Computed values

hydrogen interstitial near the heterointerface of an amorphous La2O3 film on amorphous HfO2, on the a-HfO2 side, 2.6 Å from interface 1, bonds: 1 O at charge +1, 1 Hf and 2 La at charge -1 by HSE06 (remark: one site in one model; shallow levels aren't counted; its depth differs with its charge) => stable charge with the Fermi level at the VBM of amorphous La2O3 1 e, stable charge with the Fermi level at the CBM of amorphous La2O3 -1 e